Calculated properties

With r2SCAN+rVV10, we obtain for Ba4SnTeBr2 (P2/m) an E_f of -1.73 eV per atom.
Calculations on La2FeAl intermetallic (Cm, #8) with r²SCAN yield a lanthanum 5d occupation number per atom of 2.3, an E_F-referenced center of mass of the occupied La 5d partial DOS of -1.39 eV, a lanthanum 4f occupation number per atom of 0.1, an E_F-referenced center of mass of the occupied La 4f partial DOS of -1.16 eV, an iron 3d occupation number per atom of 6.9 and an E_F-referenced center of mass of the occupied Fe 3d partial DOS of -1.69 eV.